First-principles data

According to PBE, RbLiPb2Cl6 [P4/mmm] (at 3 GPa) has a computed electronic band gap of 1.83 eV.
In the lab, AlRh (Pm-3m) shows a density of 8.1 g/cm³ (X-ray) and a = 2.99 Å (CsCl type). At the LDA level, B2 AlRh shows a volumetric mass density of 8.373 g cm⁻³, an average nearest-neighbor distance of 2.558 angstrom, a unit-cell parameter a of 2.953 angstrom and an avg. NN distance at the Rh site (8 neighbors) of 2.558 angstrom.